Zr2VCoH6 (Amm2)
functional: revPBE
density of states within about 0.4 eV of the Fermi level: 0.422 states/eV per atom
spin polarisation near the Fermi level: -11.56 %
largest spin moment on one atom: 1.084 μB

wurtzite AlSb(11-20) surface (P63mc), 4.4 Å thick film
functional: GGA-PBE
surface energy: 0.44 J/m²

CaF2-type CoSi2(110) surface, 3.8 Å thick film
functional: PW91
density of states within about 0.2 eV of the Fermi level: 0.626 states/eV per atom

CN2Nb4 (I-4m2)
functional: r2SCAN+SOC
density of states within about 0.4 eV of the Fermi level: 0.425 states/eV per atom